Computed values

r2SCAN+rVV10 predicts that orthorhombic Cd1 Cs1 Se3 Tb1 (space group Cmcm) (T = 600 K) has a median v_g (heat carriers, highest-κ direction) of 1.2 km/s and a median heat-carrier lifetime in the most thermally conductive direction of 3.7 ps.